When the band of the rock of AsH2 bonded to Ge (one mode per cell) at the reacting site after the step AsH3(g) → AsH2* + H* (at neighbouring atoms of two dimers in one row (bare Ge and bare Ge)) on clean Si(001)-2×1 (2.4 nm² cell) is calculated with rev-vdW-DF2 (remark: the product may have lower forms), the harmonic vibrational wavenumber ν̃ is 590 cm⁻¹.